## KMoS2 in P-1, no. 2, uniaxial strain ε = +2% along [100]
PBEsol results
volume: 19.2 Å³ per atom